{"compound": "AgCMnSc2", "space_group": "P4/mmm", "method": "GGA-PBEsol", "density of electronic states g(E) within roughly 0.4 eV on either side of the Fermi level [states/eV per atom]": 0.731, "G_H [GPa]": 70.82, "aggregate Young's modulus Y (VRH) [GPa]": 176.6, "largest atomic spin magnetic moment [μ_B]": 2.067, "ν_VRH": 0.246, "longitudinal wave speed c_L in a polycrystal [km s⁻¹]": 6.082}
{"compound": "C3TiZr2", "space_group": "Immm", "method": "HISS", "calculated band gap [eV]": 0.00}
{"compound": "Rb2NaInI2Cl2", "space_group": "P2/m", "method": "vdW-DF3-opt2", "atomic volume [A^3/atom]": 37.6}
{"compound": "zinc-blende InP", "space_group": "F-43m", "system": "+2% biaxial strain in the (110) plane", "method": "GGA-PBEsol", "lowest zone-centre optic mode frequency (negative when imaginary) [1/cm]": 279.9}